Simulation summary

[r²SCAN+rVV10 shifted to the HSE06 gap] Mg2In2S5 (R3m, no. 160): long-wavelength refractive index = 2.36, electronic dielectric constant = 5.59, refractive index n (λ = 589 nm) = 2.61, static electronic birefringence = 0.048, birefringence (λ = 589 nm) = 0.125, E_onset (direct absorption, α = 1/μm) = 2.24 eV
[DFT-r2SCAN] CaGaF6 (Fm-3m, no. 225): Fermi-level DOS projected onto Ca 3d orbitals (per eV per Ca atom) = 0.016, Fermi-level DOS projected onto Ga 4s orbitals (per eV per Ga atom) = 0.00, Fermi-level DOS projected onto Ga 4p orbitals (per eV per Ga atom) = 0.005, Fermi-level DOS projected onto F 2p orbitals (per eV per F atom) = 1.43
[DFT-r2SCAN] UPu2HfN4 (P2/m): size of the spin moment per uranium atom with spin-orbit interaction included = 0.39 μ_B, net spin moment with SOC = 9.59 μB per formula unit
[DFT-r2SCAN] YNiRhSi2 (I-4m2): Y-site Vzz = -0.84 ×10²¹ V/m², EFG asymmetry (Y) = 0.01, Ni-site Vzz = -1.11 ×10²¹ V/m², EFG asymmetry (Ni) = 0.01, unsigned quadrupole coupling constant (QCC) of Ni = 4.36 MHz, Ni NQR frequency ν_NQR (highest line) = 2.18 MHz